Computed values

When N incorporated on the O sublattice ($\mathrm{N_{O}}$) in hafnium silicate (space group I4$_1$/amd) (total magnetic moment 1 μB for q = +2 and 0 μB for q = +1, metastable configuration at q = +2) is calculated with HSE06 + one-dimensional multiphonon theory (remark: one charge is never the lowest (negative U); the same atoms are lower as another defect; the spin is unsure; such values missed their lab check badly, and real capture can be far faster), the σ$_p$ (direct multiphonon, 300 K, q = +1) is 1.1e-18 cm², the σ$_p$ (direct multiphonon, 150 K, q = +1) is 7.4e-20 cm², the σ$_p$ (direct multiphonon, 450 K, q = +1) is 3.8e-18 cm², the direct multiphonon rate coefficient for hole capture at room temperature into the defect with initial charge q = +1 is 6.8e-12 cm³/s and the local Arrhenius activation energy of the cross-section for capturing a hole at charge +1, near 300 K is 0.09 eV.

When Co incorporated on the Ti sublattice ($\mathrm{Co_{Ti}}$) in anatase (titanium dioxide) (total magnetic moment 3 μB for q = +2 and 2 μB for q = +1, metastable configuration at q = +1) is calculated with HSE06 + one-dimensional multiphonon theory (remark: the same atoms are lower as another defect; the spin is unsure; the carrier changes its orbital on the way; the host also self-traps holes; from an extrapolated curve; such values missed their lab check badly, and real capture can be far faster), the σ$_p$ (direct multiphonon, 300 K, q = +1) is 1.5e-15 cm², the σ$_p$ (direct multiphonon, 150 K, q = +1) is 1e-15 cm², the σ$_p$ (direct multiphonon, 450 K, q = +1) is 1.7e-15 cm², the direct multiphonon rate coefficient for hole capture at room temperature into the defect with initial charge q = +1 is 1.5e-08 cm³/s and the local Arrhenius activation energy of the cross-section for capturing a hole at charge +1, near 300 K is 0.01 eV.